Computed values

| crystal | space group | theory | result |
|---|---|---|---|
| Li4CoMnO6 | C2 | HSE06 | size of the largest magnetic moment inside any manganese atomic sphere 2.60 μ_B; size of the largest magnetic moment inside any cobalt atomic sphere 0.97 μ_B |
| BaVWO6 | C2 | HSE06 | size of the largest magnetic moment inside any vanadium atomic sphere 0.79 μ_B |